DFT results

With PBEsol on HSE06 geometries, we obtain for the Mg_{B}-B_{N} associate in h-boron nitride (P6_3/mmc) (at the measured lattice, charge +2, spin 1/2, about Cs symmetry) a N↑ − N↓ summed over all B atoms of 0.71 electrons, a N↑ − N↓ summed over all Mg atoms of 0.07 electrons and a N↑ − N↓ summed over all N atoms of 0.22 electrons.